First-principles data

Ti migration by the vacancy mechanism in ZrB2 (P6/mmm) (on Zr's site, paired with a vacancy of Zr, rich limits set by the pure elements or spontaneous vacancies, ignoring other compounds) was studied in optB86b-vdW on r2SCAN geometries (remark: the same calculation in r2SCAN missed its lab check; may not be converged with the cell's size; diffusion in real samples may be far faster), where its Zr-rich activation energy for diffusion via equilibrium vacancies equals 11.12 eV and its B-rich activation energy for diffusion via equilibrium vacancies equals 7.96 eV.